DFT results

With r2SCAN+rVV10, we obtain for the band of the rock of CH3 bonded to N (mixed with the antisymmetric N-C stretch of CH3 bonded to N; the lower in wavenumber of 2 such; 10 modes per cell) at the reacting site after the step N-H* + Hf(NMe2)4 → N-Hf(NMe2)3* + HNMe2 on β-Si<sub>3</sub>N<sub>4</sub>(0001) covered with NH<sub>2</sub> (6.0 nm⁻²) and NH (6.0 nm⁻²) (in-plane cell area of 1.5 nm²) (remark: the product may have lower forms) a fraction of the band's vibrational character from the assigned motion of 78 %.
Calculations on the band of the bend of OH bonded to Ru and Si (one mode per cell) at the reacting site before the step O-Ru(C5H5)* + H2O + H2O → O-Ru(OH)* + CpH + H2O (earlier: RuCp2 binds at O-H and loses Cp as CpH) on (101) surface of α-cristobalite SiO<sub>2</sub> with 4.9 Q³ silanols/nm² (in-plane cell area of 1.6 nm²) with r2SCAN+rVV10 yield a fraction of the band's vibrational character from the assigned motion of 78 %.
Calculations on the band of the skeletal bend at B bonded to two F and Ir (mixed with the Ir-B stretch of B bonded to two F and Ir; symmetric B-F stretch of F bonded to B; the higher in wavenumber of 2 such; one mode per cell) at the reacting site before the step F* + BF2* → BF3 (earlier: BF3 dissociates at its bond to F) on clean Ir(111) (in-plane cell area of 1.0 nm²) with r2SCAN+rVV10 yield a fraction of the band's vibrational character from the assigned motion of 54 %.